Calculated properties

In3GaP4(100) slab (P-43m), terminated by a half layer of In, with 2 P beneath, from the bulk band edges by DFT-HSE06 -> electron affinity 3.45 eV
BaSm2PtO5(100) slab (P4/mbm), Sm-terminated, with 2 O beneath, from the bulk band edges by DFT-r2SCAN (remark: The ionisation energy lies outside the usual range, so it may be wrong; 4f levels left out) -> electron affinity -1.43 eV
MnV4Se8 (F-43m), (111) surface, ending in V over 3 Se, from the bulk band edges by DFT-HSE06 -> electron affinity 3.41 eV
Ge4Te3Se (P2/c), (001) surface, ending in 2 Ge over Te3Se, from the bulk band edges by r²SCAN+rVV10 -> electron affinity 3.96 eV
FeP3O11(010) slab (C2/c), terminated by O (out of PO3), with 2 O, 2 O (out of PO3), 2 P, a half layer of O, 2 O, PO (out of PO3), 2 O, 2 Fe, 2 O, 2 O, PO2 (out of PO3) and 2 P beneath, from the bulk band edges by r²SCAN+U -> electron affinity 7.27 eV
Pb2NbO2(SeO3)2Cl(100) slab (P21), O-terminated, with Se beneath, from the bulk band edges by DFT-r2SCAN -> electron affinity 4.22 eV
BaNd2CoO5(011) slab (Immm), terminated by a half layer of Ba, with O beneath, from the bulk band edges by DFT-HSE06 (remark: 4f levels left out) -> electron affinity 0.32 eV
BeCdSi2P4(110) slab (I-4), P-terminated, with BeSi beneath, from the bulk band edges by DFT-HSE06 -> electron affinity 4.05 eV
K2NiF4-type Rb2MgF4(001) slab (I4/mmm), RbF-terminated, with MgF2 beneath, from the bulk band edges by DFT-r2SCAN -> electron affinity -0.89 eV
Pr4N2Te3(101) slab (Pnma), terminated by 2 Te, with Te beneath, from the bulk band edges by DFT-HSE06 (remark: 4f levels left out) -> electron affinity 3.13 eV
Mg4ZnSe5(01-120) slab (R3m), Mg4ZnSe5-terminated, with Mg4ZnSe5 beneath, from the bulk band edges by r²SCAN+rVV10 -> electron affinity 3.72 eV
Ag2InGaTe2Se2 (C2), (20-1) surface, ending in AgGaSe2 over AgInTe2, from the bulk band edges by DFT-HSE06 -> electron affinity 4.69 eV
C5H9ErN2O8(100) slab (C2221), terminated by a half layer of H6C4, with 2 H beneath, from the bulk band edges by DFT-HSE06 (remark: 4f levels left out) -> electron affinity 1.70 eV
Li16Ta2ON8 (R-3), (10-14) surface, ending in Li2N over Li, from the bulk band edges by DFT-r2SCAN -> electron affinity 0.08 eV
Hf7ZrO16(112) slab (I-4m2), terminated by a half layer of O, with a half layer of Hf, a half layer of O and 4 O beneath, from the bulk band edges by DFT-r2SCAN -> electron affinity 1.70 eV
Ag2HgSnS4 (I-42m), (110) surface, ending in half a plane of Ag over S, from the bulk band edges by DFT-HSE06 -> electron affinity 5.83 eV
Co2Si-type Sr2Ge(101) slab, Sr-terminated, with Ge beneath, from the bulk band edges by DFT-HSE06 -> electron affinity 1.94 eV
minrecordite CaZn(CO3)2(01-12) slab, terminated by a half layer of O, with C, O, a half layer of O and CaZn beneath, from the bulk band edges by DFT-HSE06 -> electron affinity 2.22 eV
AgAlTeSe (Cc), (11-1) surface, ending in Ag over Se, from the bulk band edges by DFT-HSE06 -> electron affinity 3.60 eV
TbH2Br(0001) slab (R-3m), Br-terminated, with Tb beneath, from the bulk band edges by r²SCAN+rVV10 (remark: 4f levels left out) -> electron affinity 3.41 eV
Ba2CaSi2O6(01-15) slab (R-3m), BaO-terminated, with SiO2 beneath, from the bulk band edges by DFT-r2SCAN -> electron affinity 1.24 eV
HoHSe (P-6m2), (0001) surface, ending in half a plane of Se over HoH, from the bulk band edges by DFT-r2SCAN (remark: 4f levels left out) -> electron affinity 4.24 eV
CuFeS2 (I-42d), (101) surface, ending in S over Fe, S and Fe, from the bulk band edges by DFT-HSE06 -> electron affinity 5.15 eV
MgZn3S4 (Pm), (011) surface, ending in Zn2S2 over MgZnS2, from the bulk band edges by DFT-r2SCAN -> electron affinity 3.69 eV
Sr2Ge3O8(110) slab (C2/m), O-terminated, with O and SrGe beneath, from the bulk band edges by DFT-HSE06 -> electron affinity 2.62 eV
Cu2ZnSiSe3S(11-1) slab (Cm), terminated by a half layer of Zn, with Se beneath, from the bulk band edges by DFT-r2SCAN -> electron affinity 3.88 eV
Mg2SeS (R-3m), (10-17) surface, ending in half a plane of S over Mg, from the bulk band edges by DFT-HSE06 -> electron affinity 3.10 eV
InAlSb2(11-20) slab (R3m), InAlSb2-terminated, with InAlSb2 beneath, from the bulk band edges by DFT-HSE06 -> electron affinity 3.71 eV
Ba3MgGeN4 (Pnna), (011) surface, ending in Ba over MgN2, from the bulk band edges by DFT-r2SCAN -> electron affinity 0.49 eV
Fe2InO4 (P2/c), (30-1) surface, ending in O (out of InO2) over Fe, O (out of InO2), Fe, O, InO (out of InO2), O, Fe, O, InO (out of InO2) and O, from the bulk band edges by DFT-HSE06 -> electron affinity 3.59 eV
cubic perovskite AgZnF3(210) slab, AgF-terminated, with ZnF2 beneath, from the bulk band edges by DFT-HSE06 -> electron affinity 4.56 eV
Mg2B24C(001) slab (P-4n2), Mg-terminated, with 2 B beneath, from the bulk band edges by DFT-HSE06 -> electron affinity 2.21 eV